Simulation summary

With HSEsol, we obtain for the monoclinic La$_2$Ni$_2$Ga(010) surface [C2/c] (film thickness 5.5 Å) a work function Φ of 2.66 eV.

Calculations on Ga substituting for Al (next to 10 Al and 2 Ni) in NiAl3 [Pmmm] (1 in 24) with DFT-PBEsol yield a substitution energy of 0.01 eV.

Calculations on HfCuZn4 [Cmmm] with DFT-PBEsol yield a density of electronic states g(E) within roughly 0.4 eV on either side of the Fermi level of 0.367 states/eV per atom.

With rVV10, we obtain for a 2D sheet of monoclinic In$_3$GaTe$_2$Se$_2$ [Pm] (thickness of 2 layers) an energy of cleavage of 0.32 J/m2.

Calculations on Mg3Lu2ScN3O3 [C2/m] with HISS yield a directionally averaged hole effective mass (harmonic mean) of 0.350 m₀, a Voigt–Reuss–Hill shear modulus of 142.8 GPa, an E$_{Hill}$ of 340.4 GPa, a highest zone-center phonon frequency of the computed cell of 670.2 1/cm, a mixing enthalpy with respect to P4/mmm MgScNO and P4/mmm MgLuNO of 9.940 meV atom⁻¹ and a Poisson's ratio (Voigt–Reuss–Hill average) of 0.192.

Calculations on a neutral Y-on-Ga antisite defect in monoclinic YSc$_2$GaN$_4$ [Pm] (32-atom supercell, referenced to the pure elements) with MACE-MPA-0 (machine-learned potential) yield a formation enthalpy of -2.51 eV.

With SevenNet-0 (machine-learned potential), we obtain for a neutral Ir vacancy in ZrTiFe2Ir2Al2 [P-4m2] (32-atom cell, from the pure elements) a formation enthalpy of 2.04 eV.

Calculations on the (11-20) surface of delta-Al3Ni2 [P-3m1] (4.0 Å film) with PBEsol+DMFT yield a max. long-lived d moment (PM state) of 0.050 μ_B, a maximum instantaneous local moment of a d shell of 0.945 μ_B and a ratio of the quasiparticle effective mass to the band mass of 1.120.

With LAK, we obtain for a Sn-on-In substitution (next to 4 As) in rhombohedral InAlPAs [R3m] (Sn doping level: 12.5%) a calculated maximum bandgap in the neighbourhood of the Fermi energy of 1.286 eV and a calculated HOMO-LUMO gap of 0.000 eV.

Calculations on tetragonal Ba$_2$IrO$_4$ [I4/mmm] with MS-PBEl yield a density of electronic states g(E) within roughly 0.4 eV on either side of the Fermi level of 0.466 states/eV per atom.

Calculations on Cu2HgSnSe2S2 [Fmm2] with MACE-MPA-0 (machine-learned potential) yield a Voigt–Reuss–Hill shear modulus of 17.94 GPa, an E$_{Hill}$ of 48.45 GPa, a highest zone-center phonon frequency of the computed cell of 283.1 1/cm, a mixing enthalpy with respect to I-42m Cu$_2$HgSnSe$_4$ and I-42m Cu$_2$HgSnS$_4$ of 3.315 meV atom⁻¹, a Poisson's ratio (Voigt–Reuss–Hill average) of 0.350 and a polycrystalline longitudinal elastic wave velocity v$_l$ of 3.644 km/s.

Calculations on the tetragonal Lu$_2$Au$_2$In(100) surface [P4/mbm] (film thickness 3.9 Å) with r2SCAN+SOC yield a surface energy per unit area of 1.33 J/m2.

Calculations on monoclinic HfTi$_3$Ga$_2$Si$_4$ [Cm] with PET-MAD-S 1.6 (machine-learned potential) yield an atomic volume of 15.6 A^3/atom.

Calculations on monoclinic ordered Hf$_{0.4}$Zr$_{0.6}$Se$_2$ [C2/m] with rVV10 yield a Voigt–Reuss–Hill shear modulus of 22.68 GPa, an E$_{Hill}$ of 56.20 GPa and a Poisson's ratio (Voigt–Reuss–Hill average) of 0.239.

With DFT-PBEsol, we obtain for a Cu-on-Ni substitution in rutile NiF$_2$ [P4$_2$/mnm] (1/8 substitution) a substitution energy of 0.59 eV.

Calculations on B2 PdCu with MGGAC (remark: doubtful: the average over energy may be far from the value at the Fermi level itself, and can even change the other way) yield a density of electronic states g(E) within roughly 0.4 eV on either side of the Fermi level of 0.934 states/eV per atom.